Computed values

GeSi3 (R3m, rhombohedral), +1% biaxial strain in the (0001) plane by Tersoff (force field) => lowest optical phonon at the zone centre (negative if imaginary) 141.8 cm⁻¹
Al4Te2SeS (P3m1, trigonal) by MACE-MPA-0+D3(BJ) (machine-learned potential) => lowest optical phonon at the zone centre (negative if imaginary) 28.89 cm⁻¹
Ti3Mo3Si4 (Amm2) by PET-MAD-S 1.6 (machine-learned potential) => lowest optical phonon at the zone centre (negative if imaginary) 113.7 cm⁻¹
CoF2 (P42/mnm) by RPBE (remark: not the ground state) => lowest optical phonon at the zone centre (negative if imaginary) 60.71 cm⁻¹
rutile titania (P4_2/mnm, tetragonal) by PET-OMat-S (machine-learned potential) => lowest optical phonon at the zone centre (negative if imaginary) -119.1 cm⁻¹
gold dioxide (Fd-3m, cubic) by PET-OMat-S (machine-learned potential) => lowest optical phonon at the zone centre (negative if imaginary) -335.5 cm⁻¹
Mg2ZnO3 (P-3m1), -2% biaxial strain in the (0001) plane by LDA => lowest optical phonon at the zone centre (negative if imaginary) 153.3 cm⁻¹
potassium hexachlorostannate(IV) (Fm-3m, cubic), at 1 GPa by CHGNet 0.3.0 (machine-learned potential) => lowest optical phonon at the zone centre (negative if imaginary) -34.73 cm⁻¹